{"formula": "K₂NaP", "sg": "F4̄3m, cubic", "xc": "DFT-PBEsol", "compression modulus [GPa]": 21}
{"formula": "HfZr₂SiO₈", "sg": "P4̄2m, tetragonal", "xc": "MACE-MPA-0 (machine-learned potential)", "elastic stiffness coefficient c44 [GPa]": 69.96, "Poisson's ratio (Hill)": 0.344, "longitudinal wave velocity of the polycrystalline aggregate [km/s]": 7.270, "v_t (polycrystal) [km/s]": 3.545, "elastic-constant Debye temperature T_D [K]": 535.0}
{"formula": "SrAuZn₃", "sg": "I4mm, tetragonal", "xc": "PET-OMAD-S (machine-learned potential)", "Hill shear modulus [GPa]": 17.41, "E_VRH [GPa]": 47.71, "elastic stiffness coefficient c11 [GPa]": 77.13, "elastic stiffness coefficient c12 [GPa]": 43.96, "elastic stiffness coefficient c13 [GPa]": 57.95, "elastic stiffness coefficient c33 [GPa]": 87.01}
{"formula": "Hf₄CoPd", "sg": "P4/mmm, tetragonal", "xc": "MACE-MPA-0 (machine-learned potential)", "compression modulus [GPa]": 129}
{"formula": "Ca₂CuSi", "sg": "Fm3̄m, cubic", "xc": "DFT-PBEsol", "average volume per atom [Å3/atom]": 21.6}
{"formula": "LiGaS₂", "sg": "I4̄2d, tetragonal", "xc": "rev-vdW-DF2", "electron effective mass m* [m_e]": 0.33}
{"formula": "ZrAgCu₄", "sg": "F4̄3m, cubic", "xc": "DFT-HSE06", "min. optical phonon freq. at Γ (imag. as negative) [1/cm]": 106.8}
{"formula": "Sr₂CaSnTe₂Se₂", "sg": "P2/m, monoclinic", "case": "+3.6% [001]/[010] shear strain", "xc": "DFT-PBEsol", "remark": "without LO-TO splitting", "maximum zone-center phonon frequency (no LO-TO splitting) [1/cm]": 217}
{"formula": "PdAlF₆", "sg": "C2/m, monoclinic", "xc": "r2SCAN+rVV10", "formation energy from the elements [eV atom⁻¹]": -2.52}
{"formula": "K₄SeSO₆", "sg": "P3m1, trigonal", "case": "-1% (0001) biaxial strain", "xc": "DFT-r2SCAN", "min. optical phonon freq. at Γ (imag. as negative) [1/cm]": -61.85, "orientationally averaged electronic relative permittivity ε_r,∞": 2.468, "n_avg (long-wavelength limit, mean over directions)": 1.571, "extraordinary minus ordinary refractive index": -0.042}
{"formula": "B2 IrAl", "xc": "r2SCAN-L", "average volume per atom [Å3/atom]": 13.6}
{"formula": "TiAgB", "sg": "Cmcm, orthorhombic", "case": "-1.2% (100) biaxial strain", "xc": "DFT-r2SCAN", "longest B–neighbour distance in the first coordination sphere [Å]": 1.742, "strain component in the direction normal to (100) [%]": 1.143}
{"formula": "CsAuTe", "sg": "Cmcm, orthorhombic", "xc": "MACE-MPA-0 (machine-learned potential)", "remark": "without LO-TO splitting", "maximum zone-center phonon frequency (no LO-TO splitting) [1/cm]": 200}
{"formula": "Ca₄Mg₂Te₅S", "sg": "C2/m, monoclinic", "xc": "DFT-r2SCAN", "directionally averaged hole effective mass (harmonic mean) [m_e]": 0.422, "highest Γ-point phonon frequency of the simulation cell [1/cm]": 253.3}
{"formula": "Ta2CO", "sg": "P4/mmm", "xc": "TM", "remark": "doubtful: the cell and its end members may not have kept one structure", "E_mix (ref. TaC and TaO, both Fm3̄m) [meV/atom]": -51.90}
{"formula": "Pb₄SSe₂Te", "sg": "P4/mmm, tetragonal", "xc": "HLE17", "directionally averaged hole effective mass (harmonic mean) [m_e]": 0.202}
{"formula": "Mg₂CdZnSe₄", "sg": "P3m1, trigonal", "xc": "DFT-r2SCAN", "crystal density [g/cm³]": 4.323, "average nearest-neighbour interatomic distance [Å]": 2.541, "length of lattice vector a [Å]": 4.189, "c-axis length [Å]": 13.71, "avg. NN distance at the Se site (4 neighbors) [Å]": 2.568}
{"formula": "Bi₂O₂Se", "sg": "I4/mmm, tetragonal", "case": "-0.5% axial strain in the [100] direction", "xc": "GAM", "theoretical band gap E_g [eV]": 0.21}
{"formula": "MgLaCu₂", "sg": "Fm3̄m, cubic", "case": "+3.6% (111) biaxial strain, out-of-plane dimension fixed", "xc": "HSE12s", "remark": "without LO-TO splitting", "maximum zone-center phonon frequency (no LO-TO splitting) [1/cm]": 195}
{"formula": "MoZn3", "sg": "Pm-3m", "xc": "DFT-HSE06", "theoretical band gap E_g [eV]": 0.00}
{"formula": "ordered Ta₁.₅Nb₀.₅Ru", "sg": "Amm2, orthorhombic", "xc": "MACE-MPA-0 (machine-learned potential)", "compression modulus [GPa]": 263}
{"formula": "MgGa2Se3Te", "sg": "P1", "xc": "DFT (LDA)", "average volume per atom [Å3/atom]": 25.7}
{"formula": "HfTi2C", "sg": "Cmmm", "xc": "DFT-r2SCAN", "v_t (polycrystal) [km/s]": 3.158, "elastic-constant Debye temperature T_D [K]": 418.7}
{"formula": "Pt₂AgGa", "sg": "I4/mmm, tetragonal", "xc": "DFT-HSE06", "formation energy from the elements [eV atom⁻¹]": -0.44}